DFT results

GaAs(100)-(2×2), ending in As-S pairs, recoil ejection of Ga from the surface, kick along the outward normal to the Ga atom, which has 3 Ga-As and 1 Ga-S bonds to the surface and lies 1.50 Å below the highest atom, 1.28 nm² cell at 0 K, one trajectory after a recoil of 9.38 eV by r2SCAN molecular dynamics → height gained by the gallium atom after 10.19 fs 0.51 Å, height gained by the gallium atom after 21.97 fs 1.04 Å, height gained by the gallium atom after 35.38 fs 1.57 Å, height gained by the gallium atom after 47.48 fs 2.01 Å, height gained by the gallium atom after 62.59 fs 2.53 Å, height gained by the gallium atom after 78.1 fs 3.05 Å
bare GaP(110), recoil ejection of Ga from the surface, kick along the outward normal to the Ga atom, which has 3 Ga-P bonds to the surface and lies 0.60 Å below the highest atom, 1.25 nm² cell at 0 K, one trajectory after a recoil of 7.103 eV by r2SCAN molecular dynamics → height gained by the gallium atom after 109.97 fs 3.52 Å, height gained by the gallium atom after 134.38 fs 4.05 Å, height gained by the gallium atom after 159.42 fs 4.51 Å